DFT results

RPBE//rev-vdW-DF2 predicts that the reaction W((CH3)3CN)* → W(CH3C(CH2)(CH3)N)* + H* on W(110) (remark: a bond is so stretched that an adsorbate may be little more than its pieces; a ligand is bound by another atom than usual; the barrier may be far too high, as the path may not begin at the reactant's lowest pose) has a transition-state energy relative to the adsorbed reactant of 1.32 eV.

r²SCAN-D4//ωB97X-D3(BJ) predicts that the gas-phase dissociation BiH2 → BiH + H (remark: not checked against measurements) has a dissociation energy at 0 K of 2.12 eV.

optB88-vdW//rev-vdW-DF2 gives *SiBr2I → *SiBrI + *Br on C54-TiSi2(111) (Si-terminated) (remark: not checked against measurements) a ΔrE for separately adsorbed species of -0.01 eV.

r²SCAN + T-matrix and Boltzmann transport predicts that the point defect As(In) in zinc-blende InP ([defect] = 1×10²⁰ cm⁻³, q = +2, ignoring scattering from mobile carriers) (remark: this method missed its lab check on dopants that give free carriers; the defect's scattering is probably a little low) has a mean phonon-defect scattering rate τ⁻¹ at a frequency of 0.5 THz of 0.015 ns⁻¹, a mean phonon-defect scattering rate τ⁻¹ at a frequency of 1 THz of 0.36 ns⁻¹, a mean phonon-defect scattering rate τ⁻¹ at a frequency of 1.5 THz of 7.1 ns⁻¹, a mean phonon-defect scattering rate τ⁻¹ at a frequency of 2 THz of 54 ns⁻¹ and a mean phonon-defect scattering rate τ⁻¹ at a frequency of 3 THz of 85 ns⁻¹.

rev-vdW-DF2 predicts that scission of surface-bound Rh(C2H5)Cl2 into surface-bound RhCl2 and C2H5 on the Al/Rh termination of RhAl(110) has a breaking Rh-C bond distance at the TS of 2.33 Å, an abs(ν_imag) at the TS, rigid slab of 120 cm-1, a net Bader charge of the adsorbate at the transition state of -1.60 e and a zero-point energy contribution to the forward activation barrier of -0.11 eV.

r²SCAN + one-dimensional multiphonon theory with HSE06 coupling predicts that N on O's site in monoclinic HfO2 (P21/c) (on the O site with 3 Hf neighbours at a mean 2.08 Å, net spin 1 μB at charge 0 and 0 μB at charge -1, in a metastable form at charge -1) (remark: one charge is never the lowest (negative U); the host also self-traps holes; from an extrapolated curve; other routes probably dominate; near or past the s-wave limit, so it only shows fast capture; such values missed their lab check badly, and real capture can be far faster) has a direct multiphonon hole capture cross-section at 300 K, charge state -1 of 1.6e-13 cm².

ωB97M-V/SMD//B3LYP-D4 predicts that the second transition state of F⁻ attack on the SnO2 model cluster Sn(OH)3-OSn(OH)3 in aqueous solution (Sn–O cleavage pathway) (6 further explicit waters, etchant at 1 mol/L, a path on which the metal first binds the new group; at this point: H transfer) has a Wiberg bond index of the Sn–O bond to the leaving group of 0.28, an IAO atomic charge at the Sn centre of 1.96 e and an IAO charge q(O) of the leaving atom of -0.76 e.

a collision-limit estimate on PBE0-D3(BJ) gives the gas-phase reaction ZnCl(iPr-amd) → ZnCl + iPr-amd (iPr-amd: N,N'-diisopropylacetamidinato) (remark: not checked against measurements) an upper-limit estimate of log10(k∞ / s⁻¹) at T = 200 °C of -20.2, an upper-limit estimate of log10(k∞ / s⁻¹) at T = 300 °C of -13.3 and an upper-limit estimate of log10(k∞ / s⁻¹) at T = 400 °C of -8.5.

scalar-relativistic Hartree-Fock predicts that the Fe + W system (two neutral atoms in free space) (spin-polarized (unrestricted), lowest state found) (remark: unlike r2SCAN's) has a net number of unpaired electrons at 1.1 Å of 0.00 and a net number of unpaired electrons at 1.2 Å of 0.00.

r2SCAN meta-GGA gives a Ga atom (bonded to 4 O; 3.59 Å from the defect) at interstitial H (charge -1; as H on metal; nearest metals Zn at 1.7 Å, In at 1.9 Å, Ga at 2.9 Å, In at 3.1 Å and Ga at 3.5 Å) in amorphous InGaZnO4 (cooled at 270 K/ps) (remark: not checked against measurements; a learned potential made the glass; usually not the lowest form at this charge; includes a lasting rearrangement of the glass; without the cell's charged background, about 0.2 eV higher per unit of positive charge; with the core hole its sign may differ) an initial-state Ga 1s core-level binding energy shift relative to the Ga average in the defect-free film of 0.25 eV and a Ga 1s binding energy shift in the initial-state approximation, relative to the same atom without the defect of 0.02 eV.

PBE0-D3(BJ) predicts that gaseous [Sn(OiPr)2]2 has a shortest Sn-O distance, centre to ligand of 1.993 Å, a max. Sn-O bond length (central atom to ligand) of 2.182 Å, an intrinsic atomic orbital (IAO) charge of the central Sn atom of 0.92 e, a Bader charge of the central Sn atom of 1.37 e and an interatomic distance between the two central atoms of 3.524 Å.

DFT-LDA gives AA-stacked bilayer 1T-SnS2 (stacking order: bottom → top, anions: uppercase) (remark: not checked against measurements) a spacing of the atomic planes bounding the van der Waals gap of 2.749 Å, an interlayer shear mode of rigid layers of 24.1 cm-1 and a rigid-layer LBM frequency of 33.4 cm-1.

r²SCAN+rVV10 gives the reaction HF(g) → HF(surface, split or whole) on surface formed by adsorbing HF on bare MgO(100) at an areal density of 17.0 nm⁻² (cell area 1.41 nm²) (remark: not checked against measurements; a rebuilt layer, which a real surface needn't reach) a cumulative average reaction energy up to this coverage, starting from zero of -1.62 eV and a mean energy of reaction for raising the coverage from 11.4 per nm² to this value of -1.37 eV.

ωB97X-D3(BJ) gives the transition state of the gas-phase addition MoO2Br2 + SiH4 → MoH(O)(SiH3O)Br2 (singlet path) a bond-breaking Si···H distance of 1.71 Å, a Mayer bond order for the Si-H bond being cleaved of 0.40, a forming Mo–H bond length of 1.79 Å, a Mayer bond order of the incipient Mo···H bond of 0.52, a forming Si–O bond length of 1.94 Å and a Mayer bond order of the incipient Si···O bond of 0.56.

harmonic transition-state theory on rev-vdW-DF2 predicts that the reaction Ru(dmpd)2* → Ru(CH3C(CH)CHC(CH2)CH3)(dmpd)* + H* on Ru(0001) precovered with 3.8 NH per nm² (1.59 nm² cell, dmpd: 2,4-dimethylpentadienyl) (remark: this method missed its lab check on clean surfaces' barriers; the barrier may be too low, as DFT didn't follow the whole path; may be too fast, as any rise to the separated fragments isn't counted) has a log10 of the forward rate constant in s⁻¹ at 200 °C of 12.1, a log10 of the forward rate constant in s⁻¹ at 300 °C of 12.3 and a log10 of the forward rate constant in s⁻¹ at 400 °C of 12.4.

r²SCAN-D4//ωB97X-D3(BJ) gives the gas-phase dissociative electron attachment e⁻ + n-C6H14 → CH3CH2CHCH2CH2CH3⁻ + H (parent molecule: hexane) (remark: not checked against measurements) a thermodynamic threshold (T = 0 K) of 4.07 eV.

PBE0-D3(BJ)/SMD//B3LYP-D4 gives hydrolysis of the Si-O bond in SiF3-OB(OH)2 (a borosilicate glass cluster model) by water in aqueous solution (associative pathway in pure water, 3 extra explicit H2O) (remark: this method missed its lab check; the change with temperature is unreliable) a log10 of the pseudo-first-order Eyring rate constant per bond in s⁻¹ at 80 °C in pure water of 7.0 and a log10 of the pseudo-first-order Eyring rate constant per bond in s⁻¹ at 160 °C in pure water of 6.8.

detailed balance with unit sticking on r²SCAN+rVV10//rev-vdW-DF2 predicts that adsorbed C2H6 on Si-terminated tetragonal MoSi2(112) (remark: the same calculation in rev-vdW-DF2 missed its lab check on binding energies) has a log10(k_des/s⁻¹) at 200 °C of 11.7, a log10(k_des/s⁻¹) at 300 °C of 12.0 and a log10(k_des/s⁻¹) at 400 °C of 12.2.

HSE06 hybrid DFT gives phosphorus-for-selenium substitution paired with a neighbouring selenium vacancy within the same selenium sublayer of free-standing 1L 2H-WSe2 (remark: such values missed their lab check) a charge-state transition level (-1/0) referenced to the VBM of 0.64 eV, a charge-state transition level (-1/0) under the CBM of 1.43 eV and an ε(0/-1) vs. vacuum of -4.83 eV.

r²SCAN+rVV10 predicts that one Xe atom in phosphosilicate glass (PSG) with P:Si = 1:8 (Si32P4O74 model) (bottleneck geometry for a single cell: centre to nearest atom of the empty glass 2.83 Å, shortest guest–glass separation Xe···O 3.06 Å) (remark: not checked against measurements; the glass is a bond-switching model; bonds of the glass change; the gas only turns or shifts at the saddle; counted from a lower form of the glass) has a permeation barrier (highest point on the lowest-barrier path through the glass, relative to the free gas) of 2.00 eV, a migration barrier from the lowest-energy site to the highest saddle point on the most favorable path through the glass of 2.10 eV and a ΔZPE (permeation barrier) of 0.01 eV.

LAK on r²SCAN geometries gives an In atom (bonded to 6 O; 3.03 Å from the defect) at interstitial H (charge -1; as a hydroxyl; nearest metals Zn at 2.4 Å, Ga at 2.9 Å, In at 2.9 Å, In at 2.9 Å and In at 3.0 Å) in amorphous indium gallium zinc oxide with an atomic ratio of In:Ga:Zn = 2:1:1 (remark: such values missed their lab check, which had only other elements; a learned potential made the glass; it may ionize in a larger cell; metals trap two of the electrons, and in HSE06 such forms are almost never as stable as charge +1) a quadrupole coupling constant C_Q of ¹¹⁵In of 197 MHz.

transition-state theory on optB88-vdW//r²SCAN+rVV10 predicts that the reaction N-H* + SiH3(NiPr2) → N-SiH2(NiPr2)* + H2 (SiH3(NiPr2) = (diisopropylamino)silane) on a-Si3N4 with 4.3 NH2/nm² and 4.3 NH/nm² (surface cell area 1.16 nm², p = 10 Pa) (remark: r2SCAN+rVV10 missed its lab check on sticking probabilities; a lower path may exist; its edge-sharing tetrahedra may be unusually reactive; one patch of a glass that a learned potential made; the slab has a lower form; with estimated vibrations) has a log10 of the net rate per site in s⁻¹ at 150 °C, ignoring competing reactions of -9.6, a log10 of the net rate per site in s⁻¹ at 250 °C, ignoring competing reactions of -8.4, a log10 of the net rate per site in s⁻¹ at 350 °C, ignoring competing reactions of -7.5 and a log10 of the net rate per site in s⁻¹ at 450 °C, ignoring competing reactions of -6.9.

DD-PBE0 gives the O-site F dopant in amorphous InGaZnO (In/Ga/Zn = 1/3/6) (averaged across sites) (remark: a learned potential made the glass; not checked against measurements; some of its traps are shallow in r2SCAN, and may ionise in a larger cell) a charge-state transition level (-1/+1) under the CBM of -0.06 eV.

r²SCAN ΔSCF on r²SCAN+rVV10 geometries predicts that a Cl atom (in Cl3Hf; bonded to Hf; one of 3 alike) of the adsorbed product of the step O-H* + HfCl4 → O-HfCl3* + HCl on (0001) face of low quartz (α-SiO2), terminated by geminal silanols at 9.7 per nm² (0.70 nm⁻² coverage) (remark: not checked against measurements; the product may have lower forms) has a Cl 2p3/2 XPS chemical shift referenced to the Cl atom bonded to Hf in the free HfCl4 molecule of -1.31 eV, a Cl 2p3/2 binding-energy shift excluding final-state relaxation, relative to Cl bound to Hf in gaseous HfCl4 of -0.63 eV and a screening contribution to the Cl 2p3/2 binding energy shift with respect to Cl bound to Hf in gaseous HfCl4 of -0.68 eV.

r²SCAN+rVV10//rev-vdW-DF2 gives the dissociation of adsorbed CH3OH into adsorbed CH2OH and H on the Al/Ni-terminated NiAl(110) surface (remark: the same calculation in rev-vdW-DF2 missed its lab check) a transition-state energy relative to the adsorbed reactant of 1.33 eV and an energy of the activated complex relative to the reactant in the gas phase of 0.52 eV.

r²SCAN on HSE06 geometries gives the point defect F(i) in zinc-blende Si0.5Ge0.5 (F-43m, No. 216) (an ordered alloy, charge 0, spin 1/2, about Cs symmetry, nucleus: F with 1 Si at 1.64 Å, part of the defect, 2.2 Å from the atom with the most spin) (remark: this charge is never the stable one; in a test radical the isotropic part was over 25% off the all-electron value) an isotropic ¹⁹F hyperfine coupling constant of 427 MHz and an axial component b of the fluorine-19 hyperfine interaction (A∥ = a_iso + 2b) of 15.3 MHz.

DFT-LDA predicts that dysprosium-doped wurtzite AlN (16.7% of cation sites) (zero stress, one Al40Dy8N48 special quasirandom structure (SQS), single-domain) (remark: not checked against measurements) has an elastic stiffness constant C11 of 313 GPa, an elastic stiffness constant C12 of 142 GPa, an elastic stiffness constant C13 of 124 GPa, an elastic stiffness constant C33 of 284 GPa and an elastic stiffness constant C44 of 91 GPa.

r²SCAN-D4/SMD//B3LYP-D4 predicts that the aqueous oxidation of the Si-Si bond of SiH-Si under the dimer of a nine-atom cage cut from Si(100) and capped with H (a cluster model of silicon) by H2O2 (3 further explicit waters, etchant at 1 mol/L, multistep oxidation) (remark: this method missed its lab check) has a Gibbs free energy of the reactant complex relative to the separated reactants at 25 °C of 27.6 kJ/mol, a free energy of the intermediate before bond cleavage with respect to the isolated reactants at 25 °C of 79.0 kJ/mol, a G_rel of TS2 (Si–O formation, Si–Si and O–O scission, 2 × H transfer, 25 °C, zero at isolated reactants) of 77.4 kJ/mol and a Gibbs energy ΔG of the post-reactive complex relative to the reactants at infinite separation (25 °C) of -440.6 kJ/mol.

B2GP-PLYP-D3(BJ)//ωB97X-D3(BJ) predicts that gaseous Ti(SiMe3)Cl3 (name: trichloro(trimethylsilyl)titanium) (remark: not checked against measurements) has a vertical ionization energy of 8.66 eV, an AIE (cation rearranges) of 7.01 eV, a VEA of 1.54 eV, an adiabatic electron affinity (AEA) of 2.14 eV and an anion VDE of 2.55 eV.

scalar-relativistic r²SCAN gives an isolated pair of neutral Cl and Rb atoms (lowest electronic state found, head-on collision, by centre-of-mass energy) (remark: not checked against measurements) a minimum interatomic separation R_min in a collision at 1 eV of 1.942 Å, a minimum interatomic separation R_min in a collision at 3 eV of 1.857 Å, a minimum interatomic separation R_min in a collision at 10 eV of 1.663 Å, a minimum interatomic separation R_min in a collision at 30 eV of 1.381 Å, a minimum interatomic separation R_min in a collision at 100 eV of 1.063 Å and a minimum interatomic separation R_min in a collision at 300 eV of 0.788 Å.

DFT (PBEsol) predicts that the band of the C-C stretch of CH bonded to C and Si (one mode per cell) at the reacting site after the step C2H2(g) → C2H2* (at the two atoms of one dimer (bare Si and bare Si)) on otherwise H-terminated Si(001)-2×1 (simulation cell of 2.4 nm²) (remark: not checked against measurements; the product may have lower forms) has a per-cell infrared absorption intensity for light polarized normal to the surface of 0.0 km/mol.

B3LYP-D4/C-PCM predicts that the NH3-promoted aqueous hydrolysis of the B–O bond in the borosilicate glass model cluster B(OH)2–OSi(OH)3 (3 extra explicit H2O, [etchant] = 1 M, associative pathway) (remark: this method missed its lab check) has a free energy rise between the two structures that determine the ωB97M-V barrier (25 °C) of 32.6 kJ/mol.